First-principles data

dicobalt hexacarbonyl tert-butylacetylene adsorbed on amorphous Al2O3 with 7.2 OH per nm², coverage 0.45 per nm², intact | r2SCAN+rVV10 (remark: one small patch, and a learned potential made the glass; the surface is metastable, as it has a lower form) | Q_Bader(adsorbate), net: 0.00 e | VL shift upon adsorption: 0.09 eV
gas-phase dissociative electron attachment e⁻ + MeCH=NH → CH3CHN + H⁻, parent molecule: ethanimine | ωB97M-V//ωB97X-D3(BJ) (remark: not checked against measurements) | thermochemical threshold at 0 K: 3.03 eV
hydroxylated MgO(111) (13.1 bridging OH/nm²), Cl atom (bonded to Al; accepting an H bond from O; one of 3 alike) of intact adsorbed AlCl3, coverage 1.09 per nm² | r2SCAN+rVV10 | r(Cl-Al): 2.27 Å | H···A hydrogen-bond length (accepted from O): 2.17 Å | z − z(top heavy atom of the adsorbate-free surface): 2.6 Å
YPt2Si2 (I4/mmm, no. 139), r2SCAN structure | LAK | areal ballistic conductance for transport normal to the (001) plane: 0.728 ×10¹⁵ S/m² | areal ballistic conductance for transport normal to the (100) plane: 0.620 ×10¹⁵ S/m² | areal ballistic conductance for transport normal to the (110) plane: 0.602 ×10¹⁵ S/m² | areal ballistic conductance for transport normal to the (101) plane: 0.654 ×10¹⁵ S/m² | areal ballistic conductance for transport normal to the (111) plane: 0.623 ×10¹⁵ S/m²
amorphous 4:2:3 indium-gallium-zinc oxide, Zn atom (bonded to 4 O; 2.90 Å from the defect) at interstitial H (charge +1; as a hydroxyl; nearest metals Zn at 2.3 Å, Zn at 2.4 Å, Zn at 2.8 Å, In at 2.9 Å and Zn at 2.9 Å) | HSE06 on r2SCAN geometries (remark: such values missed their lab check; a learned potential made the glass) | ⁶⁷Zn quadrupole coupling C_Q (eQV_zz/h): -11.3 MHz
tetragonal rutile stannic oxide, Cd_{Sn} center, charge -2, atom: Sn with 6 O at 1.99 to 2.09 Å, 3.2 Å from the defect | HSE06 ΔSCF on r2SCAN geometries (remark: such values missed their lab check, which had only other elements) | Sn 3d core-level shift relative to the perfect crystal: -1.04 eV
4H-carborundum, Pt_{Si} center, on the hexagonal site of Si, net spin 2 μB at charge 0 and 3 μB at charge -1 | HISS (remark: the spin is unsure) | ΔQ in the one-dimensional configuration coordinate diagram (0/-1): 0.71 amu^½ Å | maximum atomic displacement between charge states 0 and -1: 0.08 Å
SiH3OC(CH3)(CHC(CH3)(O))/Mo(110) | r2SCAN+rVV10//rev-vdW-DF2 (remark: the same calculation in rev-vdW-DF2 missed its lab check; a lower, chelated state may have been missed; some starts fell apart, so it may be short-lived) | adsorption energy ΔE_ads (exothermic negative): -4.87 eV | energy of formation from CH4(g), H2O(g), SiH4(g) and H2(g): 0.96 eV
amorphous 2:2:1 indium-gallium-zinc oxide, O atom (bonded to 3 In and 1 Zn; 3.95 Å from the defect) at interstitial H (charge -1; as a hydroxyl; nearest metals Ga at 2.4 Å, In at 2.4 Å, Zn at 2.5 Å, Zn at 2.7 Å and In at 3.1 Å) | r2SCAN meta-GGA (remark: such values missed their lab check; a learned potential made the glass; metals trap two of the electrons, and in HSE06 such forms are almost never as stable as charge +1; includes a lasting rearrangement of the glass) | ¹⁷O quadrupolar coupling constant C_Q: -1.45 MHz | quadrupolar asymmetry parameter ηQ: 0.60
gaseous Lu(OH)3⁺, doublet, cation of: trihydroxolutetium | ωB97X-D3(BJ) | charge on the Lu atom from Hirshfeld population analysis (HPA): 1.23 e | lowest Hirshfeld group charge among the hydroxyl ligands: -0.21 e | highest charge on one hydroxyl ligand from Hirshfeld population analysis: -0.01 e | integrated spin density on the Lu atom (Hirshfeld partitioning): -0.01 | minimum hydroxo ligand spin population (Hirshfeld): 0.00 | highest net Hirshfeld spin carried by any one hydroxo (OH) group: 0.51
the reaction Al(CH3)3* + TaF5* → Al(CH3)3F* + TaF4* on Al-terminated Al3Ta(110) | r2SCAN+rVV10//rev-vdW-DF2 (remark: the same calculation in rev-vdW-DF2 missed its lab check; further bonds break past the saddle) | E_act vs. separately adsorbed reactants: 2.03 eV
gas-phase reaction Al(CH3CH(CH2)CH3)2F → Al(CH3CH(CH2)CH3)2 + F | rev-vdW-DF2//PBE0-D3(BJ) (remark: not checked against measurements) | enthalpy change for the reaction at 298 K: 672.0 kJ mol⁻¹
bare amorphous InGaZnO4, C atom (in C5HF6O2; bonded to H and 2 C) of reacted hexafluoroacetylacetone (enol) (split into C5HF6O2 (on In and Zn) and H (on O)), coverage 0.86 per nm² | HSE06 ΔSCF on r2SCAN+rVV10 geometries (remark: not checked against measurements; one small patch, and a learned potential made the glass; other products may be lower) | C 1s core-level shift relative to C bonded to H and 2 C in gas-phase Hhfac: -0.73 eV
ligand redistribution GeCl4(g) + AlI3(g) → GeCl3I(g) + AlClI2(g) | ωB97X-D3(BJ) | internuclear separation of the reacting Ge–Cl bond in the first reactant: 2.11 Å | MBO of the reacting Ge–Cl bond in reactant 1: 1.12 | q_Hirshfeld(Ge) in the first reactant: 0.42 e | separation between the Al and I atoms of the second reactant's reacting bond: 2.43 Å | Al–I Mayer bond order in the second reactant (reacting bond): 1.29 | Hirshfeld charge on Al in the second reactant: 0.35 e
SiH3F* → SiH2F* + H* on the Si-terminated Mo5Si3(110) surface | rev-vdW-DF2 (remark: this method missed its lab check; the barrier may be too low, as DFT didn't follow the whole path; it probably has a faster way to split) | Ea from the adsorbed reactant: 0.03 eV | ETS relative to the gas-phase reactant: -1.22 eV
amorphous 5:1:3 indium-gallium-zinc oxide, In atom (bonded to 5 O; 3.60 Å from the defect) at an O vacancy holding one H (charge -1; as H on metal; the missing O was bonded to 3 In and 1 Zn; nearest metals In at 1.7 Å, Zn at 2.1 Å, In at 2.5 Å, In at 2.6 Å and In at 3.4 Å) | LAK on r2SCAN geometries (remark: such values missed their lab check, which had only other elements; a learned potential made the glass; it may ionize in a larger cell; metals trap two of the electrons, and in HSE06 such forms are almost never as stable as charge +1) | ¹¹⁵In nuclear quadrupole coupling constant (C_Q): -172 MHz
SiH3/RuSi(110), CsCl-type, Ru/Si-terminated surface, 0.97 nm² cell | rev-vdW-DF2 (remark: not checked against measurements) | average formation energy per adsorbate at a coverage of 1.0 nm⁻², relative to gas-phase SiH4 and H2: -1.34 eV | average formation energy per adsorbate at a coverage of 2.1 nm⁻², relative to gas-phase SiH4 and H2: -1.33 eV | average formation energy per adsorbate at a coverage of 3.1 nm⁻², relative to gas-phase SiH4 and H2: -1.32 eV | average formation energy per adsorbate at a coverage of 4.1 nm⁻², relative to gas-phase SiH4 and H2: -1.33 eV | average formation energy per adsorbate at a coverage of 5.1 nm⁻², relative to gas-phase SiH4 and H2: -1.17 eV | average formation energy per adsorbate at a coverage of 6.2 nm⁻², relative to gas-phase SiH4 and H2: -1.07 eV
the gas-phase dissociative ionization e⁻ + SiCl3(acac) → SiCl3 + acac⁺ (rearranged) + 2 e⁻, acac: acetylacetonato | B2GP-PLYP-D3(BJ)//ωB97X-D3(BJ) (remark: not checked against measurements) | thermochemical threshold at 0 K: 12.53 eV
polar Pca2₁ phase of HfO2 with 3.12 cat.% Mg and compensating vacancies on 1.56% of O sites, stress-free, one quasi-random Hf31MgO63 cell, lowest unconstrained path found for polarization reversal in 32 formula units | r2SCAN meta-GGA (remark: not checked against measurements) | ferroelectric switching barrier: 58.8 meV per formula unit
copper dialuminide (I4/mcm, no. 140), freestanding 0.8 nm (100) film, 8 atomic layers, both faces Al-terminated and cut 1.09 Å above the next Al layer, with 3.5 F atoms/nm² adsorbed in an ordered layer on the top face, 300 K, current along [010] | PBEsol on rescaled r2SCAN geometries (remark: not checked against measurements) | width-normalized ballistic conductance at ΔEF = -0.2 eV: 7.80 G₀/nm | width-normalized ballistic conductance at ΔEF = -0.1 eV: 7.90 G₀/nm | width-normalized ballistic conductance at ΔEF = +0.1 eV: 8.30 G₀/nm | width-normalized ballistic conductance at ΔEF = +0.2 eV: 7.95 G₀/nm
free pair of neutral fluorine and rubidium atoms, lowest electronic state found, the interaction energy over the bare nuclei's repulsion | scalar-relativistic r2SCAN (remark: not checked against measurements) | screening function Φ(R = 1 Å): 0.0104 | screening function Φ(R = 1.1 Å): 0.00703 | screening function Φ(R = 1.2 Å): 0.00475 | screening function Φ(R = 1.3 Å): 0.00310 | screening function Φ(R = 1.4 Å): 0.00181 | screening function Φ(R = 1.5 Å): 0.000766
gas-phase reaction SiMe3(OEt) + NH3 → SiMe2(NH2)(OEt) + CH4 | CCSD(T)//PBE0-D3(BJ) | ΔH(298 K) of reaction: -67.6 kJ mol⁻¹
MgCl2 surface with (10-14) orientation, reaction Mg* + 2 Cl* + Hacnac(g) → Mg vacancy + MgCl(acnac)(g) + HCl(g) (acnac = 4-iminopent-2-en-2-olate) at a top Mg atom (originally bonded to 5 Cl), 1.56 nm² cell | RPBE//r2SCAN+rVV10 (remark: r2SCAN+rVV10 missed its lab check on which materials etch) | energy of the overall reaction per atom removed: 1.68 eV
clean (0001) facet of Ru, tetrakis(dimethylamido)titanium adsorbed, 1.01 nm² cell, gas at 10 Pa | transition-state theory on optB88-vdW//r2SCAN+rVV10 (remark: not checked against measurements; crowded by its periodic images) | log10 of the equilibrium fractional coverage by the intact molecule at 250 °C, ignoring reactions: 0.0